{"formula": "monoclinic InSe", "xc": "PBE+D3(BJ)", "shortest distance from In to another atom [Å]": 2.683}